gaseous MoCl4(PMe3), name: tetrachloro(trimethylphosphine)molybdenum
functional: binary-encounter-Bethe (BEB) theory on G0W0 levels//ωB97X-D3(BJ)
remark: not checked against measurements
Maxwellian electron-impact ionization rate coefficient at T$_e$ = 2 eV: 9.1e-16 m³/s
Maxwellian electron-impact ionization rate coefficient at T$_e$ = 3 eV: 7.3e-15 m³/s
Maxwellian electron-impact ionization rate coefficient at T$_e$ = 5 eV: 4.7e-14 m³/s
Maxwellian electron-impact ionization rate coefficient at T$_e$ = 10 eV: 2.4e-13 m³/s

intermetallic IrAl [Pm-3m, #221], vacancy-mediated migration of tungsten, on the Al sublattice, in a pair with one Al vacancy
functional: optB86b-vdW on r2SCAN geometries
remark: the same calculation in r2SCAN missed its lab check; may not be converged with the cell's size
extrinsic diffusion activation energy (fixed vacancy concentration): 3.08 eV

wurtzite AlN [P63mc], Zn on Al's site next to a vacancy of Al, charge -1, spin 3/2, about Cs symmetry, nucleus: N with 3 Al at 1.84 Å, 3.24 Å from the atom with the most spin
functional: HSE06
PAW-sphere p spin population of the atom: 0.229 electrons

Ti-site V in amorphous Ti$_{47}$N$_{33}$O$_{20}$, average over sites
functional: RPBE on r2SCAN geometries
remark: not checked against measurements; a learned potential made the glass; sites were chosen for an easy hop of the host's atom
vacancy binding energy, E$_b$, with a neighbouring Ti vacancy (positive if attractive): -0.12 eV
jump barrier into an adjacent titanium vacancy: 1.02 eV
vacancy-hop activation energy relative to Ti self-diffusion (migration barrier difference minus binding energy): 0.19 eV

Zn substituting for one Ru atom in the top layer of the Al/Ru-terminated RuAl(110) surface
functional: rev-vdW-DF2
z(Zn) − z(top atoms of clean surface): 0.18 angstrom
Zn displacement from the ideal lattice site: 0.20 angstrom
shortest Zn–Al distance: 2.66 angstrom
shortest Zn–Ru distance: 2.90 angstrom
net charge on zinc (Bader partitioning): -0.31 e
maximum relaxation distance of any host atom: 0.11 angstrom

B$_2$H$_6$ adsorbed on a bare GaN(10-10) slab, not dissociated, surface concentration 1.01E14 cm-2
functional: r2SCAN+rVV10
remark: at best metastable, as a reacted form is lower in r2SCAN+rVV10
distortion energy of the surface on adsorption: 0.05 eV
ΔE$_{def}$ of the adsorbate: 0.04 eV
adsorbate-slab interaction energy, excluding deformation energies: -0.80 eV
change in nonlocal dispersion energy on adsorption: -0.24 eV

diamond-cubic Ge [Fd-3m, #227], $\mathrm{Fe_{i}}$ defect, q = +1, S = 3/2, nearly C_3v, lattice parameters fixed at experimental values
functional: HSE06
total iron spin population: 2.87 electrons
total germanium spin population: 0.13 electrons

FE Hf$_{0.5}$Zr$_{0.5}$O$_2$(111) (Pca2_1) between (111)-oriented platinum plates with no voltage across them, 6 cation planes thick, ordered alloy, fcc Pt strained to fit the film, abrupt single-domain model, polarization counted from cubic fluorite, polarized from bottom to top, with one O vacancy just above cation plane 4 from the bottom (by its place in the cubic fluorite), on a site that is fourfold in the bulk, one per 45 Å², neutral cell
functional: r2SCAN+rVV10
remark: not checked against measurements; an electrode reconstructed; includes a change in the film far from the defect
vacancy formation energy E$_f$ (O$_2$ reference at 0 K, no correction): 6.13 eV